r²SCAN on HSE06 geometries run on GaN, Ga antisite on the N site, charge -1, spin 1/2, about Cs symmetry, nucleus: Ga with 3 N at 1.93 to 1.96 Å and 1 Ga at 2.26 Å, 2.26 Å from the atom with the most spin finished: e²qQ/h for ⁶⁹Ga = -7.35 MHz, atomic spin population (Voronoi partitioning) = 0.154 electrons
PBEsol on HSE06 geometries run on beta-Ga2O3, N-for-O substitution next to a N-for-O substitution, charge +1, spin 1/2, on the O site with 3 Ga at a mean 1.87 Å and the O site with 3 Ga at a mean 1.87 Å, about C2h symmetry, nucleus: Ga with 4 O at 1.83 to 1.86 Å, 4.16 Å from the atom with the most spin, mean of 4 alike (remark: this charge is never the stable one) finished: e²qQ/h for ⁶⁹Ga = 16.3 MHz, atomic spin population (Voronoi partitioning) = 0.000 electrons
PBEsol on HSE06 geometries run on GaInO4Zn (P2/m, #10), F interstitial next to a Sn-for-Ga substitution, Ga and Zn ordered in rows, charge +1, spin 1/2, about Cs symmetry, nucleus: Ga with 5 O at 1.90 to 2.01 Å, 2.01 Å from the atom with the most spin (remark: the sign means little, as η is near 1) finished: e²qQ/h for ⁶⁹Ga = 9.54 MHz